DFT results

amorphous InGaO3 by r2SCAN+rVV10 (remark: a learned potential made the glass) => Cahill-Pohl minimum thermal conductivity at 300 K 0.93 W m-1 K-1, high-temperature k_min from the Cahill model 1.0 W m-1 K-1, longitudinal sound speed c_L 5.00 km/s, shear wave speed 2.59 km/s
amorphous Si₀.₅₈₂B₀.₄₁₈:H (21 at.% H, mass density 2.183 g cm⁻³) by r2SCAN+rVV10 (remark: a learned potential made the glass) => Cahill-Pohl minimum thermal conductivity at 300 K 1.4 W m-1 K-1, high-temperature k_min from the Cahill model 1.8 W m-1 K-1, longitudinal sound speed c_L 8.07 km/s, shear wave speed 4.65 km/s